PBEsol gives Mg3Sc2SiO8 (Cm, #8) an orientationally averaged effective hole mass (harmonic average) of 2.160 m0.
HSE06 gives ZnPbF6 (10-10) (R-3, #148) (7.6 Å thick film) (remark: doubtful: it includes the strain energy of another functional's geometry) a specific surface energy of 0.58 J/m2.
PBEsol predicts that β-Sr2GeN2 (110) (4.8 Å thick film) has a VBM depth below vacuum of 2.84 eV.
PET-OMAD-S (machine-learned potential) gives Zr3IrRh2Zn3 (10-10) (P-62m, #189) (12.6 Å thick film) a specific surface energy of 1.91 J/m2.
r2SCAN+rVV10 predicts that a P-for-O substitution (site 1 of 5) in monoclinic InVO4 (C2/m, #12) (sublattice concentration 1/32) has a net spin magnetisation per cell of 1 μ_B and a largest single-site spin moment (m_max) of 0.364 μ_B.
PBEsol predicts that the (110) surface of HfCrRuAl (F-43m) (19.8 Å film) has a magnetic moment of 0.76 μB/atom.
SevenNet-l3i5 (machine-learned potential) predicts that BaAgSn (100) (P4/nmm, #129) (12.2 Å thick film) has a specific surface energy of 0.45 J/m2.
WC predicts that a neutral Al vacancy in TaRh2Al (I4/mmm) (32-atom cell) has an average DOS within approximately ±0.4 eV of the Fermi level of 0.426 states/eV per atom.
r2SCAN gives a neutral vacant O site in BeO (P6_3/m, #176) (calculated in a cell of 36 atoms) an average nearest-neighbor outward relaxation at the defect site of -0.050 Å and a maximum host-atom displacement Δr_max of 0.107 Å.
LDA predicts that Al2NP (11-20) (R3m, #160) (8.7 Å thick film) has a VBM depth below vacuum of 5.15 eV.
r2SCAN+D3(BJ)-ATM gives a Sb-for-Te substitution (site 7 of 8) in NbWMo2Te8 (Pm, #6) (sublattice concentration 1/32) an average DOS within approximately ±0.4 eV of the Fermi level of 0.335 states/eV per atom.
LDA predicts that ZrSn3S7Se (Pm, #6) has a modulus of rigidity (Hill average) of 23.30 GPa, an isotropic Young's modulus in the Voigt–Reuss–Hill (VRH) scheme of 58.41 GPa and a Hill-averaged Poisson ratio of 0.253.